Computed values

InGaSb2 in P3m1, trigonal by PBE+D4 => atomic volume 32.0 Å^3/atom
Ga2TeSe in P-6m2, hexagonal, at 2 GPa by PBE+D3(BJ) => frequency of the lowest Γ-point optical mode (negative values denote imaginary frequencies) 30.71 cm-1